Simulation summary

PBE gives GeSi$_{5}$N$_{8}$ (space group I$\bar{4}$) (remark: doubtful) an orientationally averaged effective hole mass (harmonic average) of 1.337 m_e.

GLLB-SC predicts that AlIn2Ga3N6 (space group Cm) (+1% uniaxial strain along [100]) has an orientationally averaged effective hole mass (harmonic average) of 0.427 m_e.

LDA predicts that MgSnO$_{2}$ (space group P4mm) has an orientationally averaged effective hole mass (harmonic average) of 3.110 m_e.

AM05 gives Ag2SnBr4Cl2 (space group I4/mmm) (remark: doubtful) an orientationally averaged effective hole mass (harmonic average) of 1.413 m_e.

MS2 gives a sheet of MnI2 an orientationally averaged effective hole mass (harmonic average) of 0.590 m_e and a maximum spin magnetic moment on a single atom of 4.423 μ_B.

LDA gives CdZn$_{2}$Te$_{3}$ (space group P3m1) (-2% uniaxial strain along [1-100]) an orientationally averaged effective hole mass (harmonic average) of 0.184 m_e, an energy relative to the unstrained structure of 1.883 meV/atom and a stress along the uniaxial loading direction (positive for tension) of -1.002 GPa.

PBEsol+SOC gives monoclinic ordered AlTe0.25Se0.25S0.5 (space group Pm, monoclinic) an orientationally averaged effective hole mass (harmonic average) of 0.846 m_e.

r2SCAN gives PbHfO$_{3}$ (space group Pm$\bar{3}$m) (on the lattice of PbTiO3) an orientationally averaged effective hole mass (harmonic average) of 0.418 m_e, a G$_{VRH}$ of 131.2 GPa, a Young's modulus E in the Hill approximation of 345.9 GPa, a C11 of 621.1 GPa and a C12 of 165.4 GPa.

PBE predicts that Sn3N4 (space group P31c) (remark: doubtful) has an orientationally averaged effective hole mass (harmonic average) of 1.498 m_e.

PBE gives a sheet of In2Te3 (on the lattice of Sb2Te3) (remark: doubtful) an orientationally averaged effective hole mass (harmonic average) of 0.255 m_e.

PBE predicts that CaReH$_{9}$ (space group P6$_{3}$/mmc) has an orientationally averaged effective hole mass (harmonic average) of 0.570 m_e, a G$_{VRH}$ of 12.53 GPa, a Young's modulus E in the Hill approximation of 34.17 GPa, a C11 of 70.15 GPa and a C12 of 22.99 GPa.

vdW-DF-C09 gives BaSrTi$_{2}$O$_{6}$ (space group Pm) (at 1.5 GPa) (remark: doubtful) an orientationally averaged effective hole mass (harmonic average) of 1.119 m_e.

r2SCAN+D3(BJ)-ATM predicts that ZrSn$_{3}$S$_{8}$ (space group R$\bar{3}$m) has an orientationally averaged effective hole mass (harmonic average) of 0.882 m_e.

PBE+D3(BJ) predicts that MgCdZnO$_{3}$ (space group P3m1) (-1% biaxial strain in the (11-20) plane) (remark: doubtful) has an orientationally averaged effective hole mass (harmonic average) of 1.093 m_e.

PBE+D4 gives GaAl5As6 (space group Pmm2) (+3% biaxial strain in the (001) plane) an orientationally averaged effective hole mass (harmonic average) of 0.168 m_e.

PBEsol+D3(BJ) gives GaBPSb (space group P3m1) an orientationally averaged effective hole mass (harmonic average) of 0.242 m_e.